Simulation summary

CdGePBi (space group I212121) by PET-OMat-S (machine-learned potential) -> volume 29.1 Å³/atom
ordered Zn2PtIn0.5Al0.5 (space group P-6m2) by SG4 -> volume 16.3 Å³/atom